MoRu4Ni3 (Pmm2) by PET-OMat-S (machine-learned potential) -> V/N 13.0 Å^3/atom
Co2Se3, (0001) film, about 10 Å thick, with Cr for the outermost Co by DFT (r2SCAN) (remark: doubtful: the cells may differ in a second way, such as a distortion that only some of them made, so their differences needn't come from the stated change) -> density of states within about 0.2 eV of the Fermi energy 0.340 states/eV per atom
rhombohedral AuCuSn2 (11-20) (R-3), 11.0 Å thick by HSE12s -> calculated bandgap energy 0.00 eV
monoclinic Ge6S3Se2Te (Cm), Al-on-Ge substitution (next to 4 S, 1 Se and 1 Te), 16.7% Al-doped by hybrid DFT (HSE06) -> calculated HOMO-LUMO energy gap ΔE_HL 0.000 eV
tetragonal CeNiSb2 (P4/nmm) by DFT-PBEsol -> formation energy per atom -0.73 eV per atom
MgZrSb, (100)-oriented film, ~11 Å thick, indexed on the ordered crystal's axes by DFT-PBEsol -> lattice parameter along the a axis 4.306 Å, unit cell dimension b 7.344 Å, mean nearest-neighbour distance 2.912 Å, distance between the outermost atomic planes 8.940 Å
hexagonal LaHfGe3 (P63/mmc), neutral He at an interstitial site, relative to the pure elements, supercell of 30 atoms by DFT (LDA) (remark: doubtful: it includes the strain energy of another functional's geometry) -> formation energy E_f 1.87 eV
tetragonal Cu2PS4 (I-42m) by r²SCAN+D3(BJ)+SOC -> density of states within about 0.4 eV of the Fermi energy 0.691 states/eV per atom
monoclinic Mg3BeGe4P8 (C2) by DFT (r2SCAN) -> V/N 20.9 Å^3/atom
monoclinic Cd3Zn3TeS3Se2 (Cm) by DFT-PBEsol -> speed of sound (shear waves, polycrystal) 2.038 km s⁻¹, elastic Debye temperature θ_D 235.0 K, hole effective mass (harmonic mean over directions) 0.238 m_0
monoclinic Ag2AlTe3 (0 1 0) (Cc), 19.9 Å thick by r²SCAN+SOC (remark: doubtful: it includes the strain energy of another functional's geometry) -> E_surf 0.36 J m-2
monoclinic TiSnS4 (0 0 1) (P21/c), 6.1 Å thick by PET-OMAD-S (machine-learned potential) -> E_surf -0.08 J m-2
tetragonal SrMgAg5 (1 0 0) (I-4m2), 3.6 Å thick by hybrid DFT (HSE06) -> calculated bandgap energy 0.00 eV
rhombohedral Ti2GaC (R3m) by DFT (r2SCAN) -> lattice parameter along the a axis 3.059 Å, length of lattice vector c 20.20 Å
anti-CdI2-type Ti2O (P-3m1), W substituting for Ti, 1 in 18 by DFT-PBEsol -> ΔE_sub 2.37 eV
tetragonal YTi3Pd12 (P4/mmm), neutral B at an interstitial site, 32 atoms/cell by DFT (r2SCAN) -> maximum host-atom displacement 0.179 Å